PBEsol on r2SCAN geometries predicts that interstitially incorporated Ti in amorphous Ta$_{50}$C$_{25}$N$_{25}$ (largest interstitial voids as initial sites, relaxed, arithmetic mean over sites) (remark: the same calculation in r2SCAN missed its lab check; a learned potential made the glass; a lower path may be missing; the glass settled further at some sites; single hops understate the barrier to diffusion) has a migration barrier of the lowest-energy single hop, relative to its starting site of 2.15 eV and an E$_{sol}$(TS) of the lowest-barrier hop, ref. bulk Ti of 0.52 eV.